Simulation summary

RuCo2Ni2Al5 [P4mm], (110) surface, 4.1 Å film
functional: WC
electronic DOS in a window of about ±0.2 eV centered on the Fermi energy: 0.984 states/eV per atom
near-E$_F$ spin polarization: -22.80 %
maximum atom-resolved spin moment: 0.655 Bohr magnetons

HfTiSi [Pnma], neutral Si vacancy, 24-atom cell, from the pure elements
functional: DFT (r2SCAN)
formation energy E$_f$: 3.81 eV

ZrNiB$_4$ [Cmmm], (010) surface, slab thickness = 9.1 Å
functional: hybrid DFT (HSE06)
electronic DOS in a window of about ±0.2 eV centered on the Fermi energy: 0.160 states/eV per atom

Co$_6$NiPd [Pmm2]
functional: PET-OMat-S (machine-learned potential)
ΔH$_{mix}$ relative to Co$_3$Ni (P$\bar{6}$m2) and Co$_3$Pd (P$\bar{6}$m2): -0.394 meV/atom

MgSc$_2$MnO$_6$ [R$\bar{3}$], substitutional copper on the magnesium site (CuMg), on 1 of 4 sublattice sites
functional: PBEsol+SOC
total magnetic moment per cell: 12.99 Bohr magnetons
maximum atom-resolved spin moment: 2.695 Bohr magnetons
maximum absolute site-resolved orbital moment m$_{orb}$: 0.072 Bohr magnetons

LaPdSi [P6$_3$/mmc]
functional: hybrid DFT (HSE06)
remark: doubtful: it includes the strain energy of another functional's geometry
heat of formation: -1.04 eV per atom

KAuTe$_2$ [P4/mbm], (100) surface, slab thickness = 12.1 Å
functional: hybrid DFT (HSE06)
average nearest-neighbor distance ⟨d$_{NN}$⟩: 2.913 Å
vertical distance between the film's topmost and bottommost nuclei: 10.99 Å
minimum interatomic distance: 2.657 Å

Y$_2$IrNi [P2$_1$/m], (010) surface, slab thickness = 4.1 Å
functional: DFT-PBEsol
remark: doubtful
electronic DOS in a window of about ±0.2 eV centered on the Fermi energy: 0.826 states/eV per atom